Computed values

[r²SCAN+rVV10] Rb3La3NpS8 (space group R-3m): conduction-band effective mass = 5.40 m_0
[r²SCAN+rVV10] orthorhombic ZnDyCsS3 (space group Cmcm): conduction-band effective mass = 0.63 m_0
[r²SCAN+U] monoclinic CrSr2SbO6 (space group P2_1/c): conduction-band effective mass = 0.74 m_0
[r²SCAN+rVV10] rhombohedral MgAg3Rb3Cl8 (space group R-3m): conduction-band effective mass = 0.40 m_0
[r²SCAN+U+rVV10] RbCrCl3 (space group P-1): conduction-band effective mass = 10.00 m_0
[r²SCAN] monoclinic ScAs3O9 (space group Cc): conduction-band effective mass = 0.66 m_0
[r²SCAN] rhombohedral CsSbF6 (space group R-3): conduction-band effective mass = 0.89 m_0
[r²SCAN] SrCa3S4 (space group P4/mmm): conduction-band effective mass = 0.43 m_0
[r²SCAN+rVV10] trigonal SnYTlBr6 (space group P-31c): conduction-band effective mass = 1.70 m_0
[r²SCAN+rVV10] CsGaHfCl6 (space group P-31c): conduction-band effective mass = 15.00 m_0
[r²SCAN] BaEuCl2F2 (space group P4mm): conduction-band effective mass = 0.59 m_0
[r²SCAN+rVV10] Sr2Sb2O2Te3 (space group C2/m): conduction-band effective mass = 0.32 m_0
[r²SCAN+rVV10] monoclinic Ba3AsN (space group C2/m): conduction-band effective mass = 0.47 m_0
[r²SCAN+rVV10] orthorhombic Bi2AlRb3 (space group Ibam): conduction-band effective mass = 0.11 m_0
[r²SCAN] HfZrO4 (space group P-4m2): conduction-band effective mass = 0.99 m_0
[r²SCAN+rVV10] triclinic C15H10Cl2N4O2 (space group P-1): conduction-band effective mass = 5.90 m_0